Simulation summary

| Compound | Space group | Method | Second-highest principal plasma energy divided by the highest | α_sol (flat surface) [%] | Light transmittance τv of a layer of thickness 200 nm under daylight illumination [%] | Q_LSP (−ε′/ε″) at 555 nm | Reflectance at 555 nm [%] | Absolute reflectance anisotropy between polarizations at 555 nm [points] |
|---|---|---|---|---|---|---|---|---|
| Ta2Cr2C3 | R-3m | r²SCAN | 1 | 40 | 0.00 | 0.29 | 61 | 1 |